Computed values

With r²SCAN, we obtain for BeCsCl₃ (space group Pm3̄m, #221) a mass density of 3.69 g/cm3, an energy relative to the most stable decomposition products of 395 meV atom⁻¹ and a cohesive energy of 3.27 eV atom⁻¹. Calculations on Ti4H7 (space group P-43m) with r²SCAN yield a mass density of 3.92 g/cm3, an energy relative to the most stable decomposition products of 2 meV atom⁻¹, a cohesive energy of 3.71 eV atom⁻¹ and a DOS at the Fermi level of 0.49 per eV per atom. With PBE, we obtain for Na₂OHI (space group I4/mmm, #139) a mass density of 2.08 g/cm3, an energy relative to the most stable decomposition products of 26 meV atom⁻¹ and a cohesive energy of 3.05 eV atom⁻¹. Calculations on TlK₅O₄ (space group Pmmn, #59) with r²SCAN yield a mass density of 3.56 g/cm3, an energy relative to the most stable decomposition products of 14 meV atom⁻¹ and a cohesive energy of 3.01 eV atom⁻¹.